First-principles data

Formula  Symmetry  Case  Theory  Result
LiInO$_2$  P3m1, no. 156  -  PBEsol  G$_{Hill}$ 40.14 GPa; Young's modulus (Voigt–Reuss–Hill average) 106.8 GPa; C$_{11}$ 211.3 GPa; C$_{12}$ 86.57 GPa; C$_{13}$ 50.31 GPa
Rb$_2$PoCl$_6$  Fm$\bar{3}$m, no. 225  -  LDA  directionally averaged hole effective mass (harmonic mean) 1.566 m0; G$_{Hill}$ 9.97 GPa; Young's modulus (Voigt–Reuss–Hill average) 26.26 GPa; C$_{11}$ 33.76 GPa; C$_{12}$ 19.02 GPa
LiGaC  F$\bar{4}$3m, no. 216  -  PBEsol  ν$_{VRH}$ 0.131; polycrystalline longitudinal sound velocity 7.768 km s⁻¹; polycrystalline shear wave velocity 5.060 km s⁻¹; θ$_D$ from the mean sound velocity 766.6 K
Cu$_2$ZnPbS$_4$  I$\bar{4}$2m, no. 121  -  HSE06  minimum optical phonon frequency ω$_{min}$ at the Γ point (imaginary modes negative) 68.95 cm-1
fluorite-type NiSi$_2$  -  -1.5% biaxial strain in the (110) plane  WC  calculated E$_g$ 0.00 eV
Ti$_2$AuH$_2$  I4/mmm, no. 139  -  HSE06  minimum optical phonon frequency ω$_{min}$ at the Γ point (imaginary modes negative) 127.7 cm-1
MgTiZnGa  Pmmm, no. 47  -  vdW-DF-cx  ΔE$_f$ -0.30 eV/atom
KNa$_2$PO$_3$S  Cm, no. 8  -1.5% biaxial strain in the (001) plane  r2SCAN  strain-induced change in total energy 1.294 meV/atom; mean in-plane stress (negative in compression) -0.868 GPa
RbKNaAs  F-43m  -  r2SCAN  directionally averaged hole effective mass (harmonic mean) 0.425 m0
Sr$_2$CuO$_4$  I4/mmm, no. 139  -  AM05  mean atomic volume 13.0 Å3/atom
AgHfNbO$_5$  C2/c, no. 15  -  HSE06  calculated minimum vertical band gap 4.027 eV
ordered Mg$_{0.5}$Zn$_{0.5}$Se  I$\bar{4}$2d, no. 122  -  HSE06  calculated minimum vertical band gap 3.028 eV
MgScCuSn  F$\bar{4}$3m, no. 216  on the lattice of MgScPdSn  r2SCAN  average nearest-neighbour interatomic distance 2.929 angstrom; average distance from the Cu site to its 8 nearest neighbors 2.929 angstrom
NbP$_2$  C2/m, no. 12  +1.2% uniaxial strain along [010]  PET-OMat-S (machine-learned potential)  minimum optical phonon frequency ω$_{min}$ at the Γ point (imaginary modes negative) 154.6 cm-1
TiNbSb  I4mm  -  PBEsol+DMFT  maximum dynamically screened moment of a d shell in the paramagnetic state 0.121 Bohr magnetons; largest instantaneous d-shell magnetic moment 1.768 Bohr magnetons; quasiparticle mass enhancement factor m*/m$_b$ 1.163
CuCdI$_3$  C2/m, no. 12  -  rVV10  CBM effective mass 0.20 m0